Calculated properties

H_i near the Si₃N₄/Al₀.₂₅Ga₀.₇₅N interface, both polar faces of Al₀.₂₅Ga₀.₇₅N, 2.0 Å into the Al0.25Ga0.75N from interface 2, the N face, (000-1), of Al0.25Ga0.75N against Si3N4, bonded to 1 N at charge +1, bonded to 3 Al at charge -1
functional: HISS
remark: one site in one model; the same calculation in HSE06 missed its lab check
thermodynamic charge transition level ε(+1/-1) referenced to the Al₀.₂₅Ga₀.₇₅N valence band maximum: 3.62 eV

gallium dangling bond bonded to three N with Ge substituted for the gallium atom, near the interface of SiO₂ on the polar faces of Al₀.₂₅Ga₀.₇₅N, 0.6 Å into the Al0.25Ga0.75N from interface 1, the metal face, (0001), of Al0.25Ga0.75N against SiO2
functional: r²SCAN
remark: one site in one model; includes a wider rearrangement of the stack; the same calculation in HSE06 missed its lab check
thermodynamic charge transition level ε(+2/+1) referenced to the Al₀.₂₅Ga₀.₇₅N valence band maximum: 0.68 eV
thermodynamic charge transition level ε(+1/0) referenced to the Al₀.₂₅Ga₀.₇₅N valence band maximum: 1.22 eV